DFT results

Compound & Symmetry & Theory & Formation energy per atom [eV atom⁻¹] \\
\hline
Rb$_2$CdPb & Cmcm & DFT-PBEsol & -0.2 \\
Sr$_2$PdLiAs$_2$ & P$\bar{6}$m2 & PET-MAD-S 1.6 (machine-learned potential) & -1.1 \\